Calculated properties

Ru2Ga2Ge [P-3m1] by DFT (r2SCAN) => mass density 8.884 g/cm3, average nearest-neighbor distance 2.510 Å, unit-cell parameter a 4.160 Å, cell length c 5.167 Å, avg. NN distance at the Ru site (11 neighbors) 2.650 Å
ZnSnS2 [Pmc21] by rVV10 => mass density 3.971 g/cm3, average nearest-neighbor distance 2.393 Å, unit-cell parameter a 3.950 Å, lattice constant b 4.424 Å, cell length c 11.88 Å, avg. NN distance at the Zn site (3 neighbors) 2.303 Å
TiRuZnSn [I-4m2] by DFT-PBEsol => mass density 8.873 g/cm3, average nearest-neighbor distance 2.744 Å, unit-cell parameter a 4.201 Å, cell length c 7.063 Å, avg. NN distance at the Zn site (12 neighbors) 2.820 Å
Li$_2$InGaS$_4$ [I-4] by DFT (r2SCAN) => mass density 3.170 g/cm3, average nearest-neighbor distance 2.346 Å, unit-cell parameter a 5.640 Å, cell length c 10.76 Å, avg. NN distance at the Li site (4 neighbors) 2.436 Å
BaK$_2$SnS$_2$Se$_2$ [C2] by DFT-PBEsol => mass density 3.487 g/cm3, average nearest-neighbor distance 2.662 Å, unit-cell parameter a 10.47 Å, lattice constant b 8.217 Å, cell length c 7.939 Å, interaxial angle β in the conventional cell 129.2 °
CsKO$_2$Cl [Cm] by DFT (r2SCAN) => mass density 2.924 g/cm3, average nearest-neighbor distance 2.337 Å, unit-cell parameter a 7.456 Å, lattice constant b 4.783 Å, cell length c 7.949 Å, interaxial angle β in the conventional cell 106.4 °
NbV$_2$Pd$_3$ [P4/mmm] by DFT (r2SCAN) => mass density 9.731 g/cm3, average nearest-neighbor distance 2.699 Å, unit-cell parameter a 2.710 Å, cell length c 11.94 Å, avg. NN distance at the Pd site (12 neighbors) 2.746 Å
In$_3$Ga$_3$Sb$_2$P$_4$ [Cm] by DFT (r2SCAN) => mass density 4.990 g/cm3, average nearest-neighbor distance 2.473 Å, unit-cell parameter a 15.59 Å, lattice constant b 4.150 Å, cell length c 9.836 Å, interaxial angle β in the conventional cell 105.6 °